Simulation summary

SevenNet-l3i5 (machine-learned potential) gives InAuCu2Sn8 (I4/mmm) an isotropic shear modulus μ (Hill approximation) of 5.88 GPa, a polycrystalline Young's modulus (Hill) of 17.01 GPa, a C11 of 74.94 GPa, a C12 of 49.32 GPa, a C13 of 44.99 GPa and a C33 of 61.86 GPa.

MACE-MPA-0 (machine-learned potential) gives Co3PtN (Pm-3m) an isotropic shear modulus μ (Hill approximation) of 106.6 GPa, a polycrystalline Young's modulus (Hill) of 278.9 GPa, a C11 of 382.0 GPa, a C12 of 172.8 GPa, a C44 of 108.0 GPa and a ν (Hill average) of 0.308.

MACE-MPA-0 (machine-learned potential) gives Li2AgBiS4 (I-42m) an isotropic shear modulus μ (Hill approximation) of 8.05 GPa, a polycrystalline Young's modulus (Hill) of 22.33 GPa, a C11 of 36.56 GPa, a C12 of 32.06 GPa, a C13 of 29.57 GPa and a C33 of 38.31 GPa.

PET-OMAD-S (machine-learned potential) gives CoAsTe (Pmn21) an isotropic shear modulus μ (Hill approximation) of 66.53 GPa, a polycrystalline Young's modulus (Hill) of 167.7 GPa, a ν (Hill average) of 0.260, a polycrystalline longitudinal elastic wave velocity v_l of 5.064 km s⁻¹, a transverse elastic wave velocity in the polycrystal of 2.882 km s⁻¹ and an elastic Debye temperature θ_D of 363.5 K.